First-principles data

[LAK ΔSCF on r2SCAN geometries] amorphous InGaZnO4 of low density (4.75 g/cm³), In atom (with a share of the trapped electrons; neighbours O at 2.15, 2.22 and 2.36 Å; nearest metal Zn at 2.72 Å; 3.9 Å from the defect) at interstitial H (charge -1; as a hydroxyl; nearest metals Zn at 2.5 Å, Zn at 2.5 Å, Zn at 3.2 Å, Ga at 3.6 Å and In at 3.6 Å) (remark: not checked against measurements; a learned potential made the glass; metals trap two of the electrons, and in HSE06 such forms are almost never as stable as charge +1; without the cell's charged background, about 0.2 eV higher per unit of positive charge): XPS chemical shift ΔEb of the In 3d level relative to its mean in the defect-free film = -0.55 eV